Simulation summary

- Pbcn Hf0.5Zr0.5O2 (100) slab in vacuum (6 cation layers), orientation given in the axes of a 4.9 × 5.7 × 5.2 Å cell, Hf planes alternating with Zr planes, 1 HF per surface, in-plane cell area 30 Å²: r2SCAN+rVV10 (remark: not checked against measurements) surface stress fxx (x along the 5.21 Å cell edge, tensile > 0) -1.65 N/m, in-plane surface stress normal to the 5.21 Å lattice vector (positive = tensile) 1.08 N/m, absolute in-plane shear surface stress parallel to the 5.21 Å cell edge 0.89 N/m